Ga2SiO5 in Pnma, -3% biaxial strain in the (010) plane by MACE-MPA-0 (machine-learned potential) => total energy per atom referenced to zero strain 13.74 meV atom⁻¹, mean in-plane stress (negative in compression) -6.318 GPa
Al3AsGaP3 in Cm, no. 8, -1% isotropic strain within the (001) plane by GFN1-xTB (tight binding) => total energy per atom referenced to zero strain 1.635 meV atom⁻¹, mean in-plane stress (negative in compression) -1.228 GPa
carbon (C) in Fd-3m, no. 227, +1% isotropic strain within the (110) plane by PET-OMat-S+D3(BJ) (machine-learned potential) => total energy per atom referenced to zero strain 4.183 meV atom⁻¹, mean in-plane stress (negative in compression) 11.64 GPa
CdSSeZn in P3m1, no. 156, -1.5% isotropic strain within the (0001) plane by GGA-PBEsol => total energy per atom referenced to zero strain 3.225 meV atom⁻¹, mean in-plane stress (negative in compression) -1.481 GPa